## pyrite-type nickel disulfide, biaxially strained by +2% in the (001) plane
r²SCAN results
mean density of states in a window of roughly ±0.4 eV centred on EF: 0.715 states/eV per atom
energy relative to the unstrained structure: 4.265 meV per atom
average in-plane normal stress (+ tensile, − compressive): 2.436 GPa

## Sn2TiN4 [I-42d, tetragonal]
PET-MAD-S 1.6 (machine-learned potential) results
remark: without LO-TO splitting
top zone-centre optical mode: 778 cm-1

## InAlC3N6 [R3c, rhombohedral], in the InGaC3N6 lattice
GGA-PBEsol results
average electron effective mass: 0.91 m0

## GaInO3 [R32, rhombohedral], biaxially strained by -2.25% in the (10-10) plane
GGA-PBE results
length of lattice vector c: 13.81 Å
volumetric mass density: 6.799 g/cc
mean nearest-neighbor separation: 2.025 Å
shortest O–neighbor distance in the first coordination shell: 1.962 Å
out-of-plane strain normal to (10-10): 2.076 %

## Zr3Si3N8 [P-6, hexagonal]
HSE06 results
computed Eg^dir: 3.274 eV

## Al3In3P2As4 [Cm, monoclinic]
GGA-PBEsol results
harmonic average of the effective mass of holes over crystal directions: 0.162 m0

## ordered Hg0.5Mg0.5Se [P3m1, trigonal]
HSE06 results
computed Eg^dir: 1.160 eV

## MoTi3ZrN5 [R3m, rhombohedral]
PET-OMat-S (machine-learned potential) results
softest optical mode frequency at q = 0 (negative if unstable): 109.1 cm-1